{"formula": "lanthanum iridium silicide (La27Ir17Si)", "sg": "P1", "xc": "DFT (r2SCAN)", "volume [Å³/atom]": 26.9}
{"formula": "HfTiAl intermetallic", "sg": "P63/mmc", "xc": "DFT (r2SCAN)", "shear modulus [GPa]": 78, "Young's modulus [GPa]": 191}
{"formula": "gold scandium sulfide (AuScS2)", "sg": "R-3m", "case": "start: r²SCAN", "xc": "GW (G0W0 from r²SCAN)", "calculated band gap [eV]": 2.64}
{"formula": "MgTa2N3", "sg": "P63/mcm", "case": "(0001) surface", "xc": "RPA, on RPBE's structures", "adsorption energy of CO in the RPA [eV]": -1.57}
{"formula": "Ca16TiSi7O32", "sg": "P1", "case": "(10-1) surface", "xc": "DFT (r2SCAN)", "surface energy [J/m2]": 1.00}
{"formula": "hafnium tin oxide (HfSnO4)", "sg": "P2/c", "xc": "DFT (r2SCAN)", "volume [Å³/atom]": 12.1}
{"formula": "Li2PtGa intermetallic", "sg": "F-43m", "case": "(210)-oriented surface", "xc": "DFT (r2SCAN)", "work function [eV]": 3.45}
{"formula": "Pt4Cu3 intermetallic", "sg": "R3", "xc": "r²SCAN+rVV10", "formation energy [eV/atom]": -0.13}
{"formula": "zirconium molybdenum oxide (ZrMo2O8)", "sg": "C2/m", "xc": "r²SCAN+D4", "magnetic moment [μB/atom]": 0.00}
{"formula": "silver copper tin telluride (AgCuSnTe3)", "sg": "P21/m", "case": "(001)-oriented surface", "xc": "the study of adsorption in BEEF-vdW (on RPBE's structures)", "spread of the adsorption energy of H over BEEF-vdW's ensemble [eV]": 0.22}
{"formula": "copper aluminum sulfide (Cu3AlS4)", "sg": "I-42m", "xc": "DFT (r2SCAN)", "shear modulus [GPa]": 24, "Young's modulus [GPa]": 66}
{"formula": "Sc5SbTe5", "sg": "C2/m", "case": "V_{Te}×", "xc": "r²SCAN+rVV10", "change of the net moment by a vacancy [μB]": 0.00}
{"formula": "PtAgBi2 intermetallic", "sg": "P-3m1", "case": "(01-11)-oriented surface", "xc": "DFT (r2SCAN)", "work function [eV]": 4.25}
{"formula": "lanthanum yttrium oxide (La3YO6)", "sg": "R-3", "case": "Ni_{i}", "xc": "r²SCAN, against HSE06's band edges", "defect's donor level, below the conduction-band bottom [eV]": 1.93, "defect's deepest level, from the nearer band edge [eV]": 2.44, "defect's acceptor level, above the valence-band top [eV]": 4.83}
{"formula": "scandium iron silicide (Sc2FeSi2)", "sg": "C2/m", "case": "(20-1)-oriented surface, no spin", "xc": "DFT-PBEsol", "work function [eV]": 3.20}
{"formula": "Ag2CdSiS4", "sg": "Pc", "xc": "the study of doping limits (r²SCAN, against HSE06's band edges)", "n-type doping limit below the conduction-band bottom [eV]": 0.89}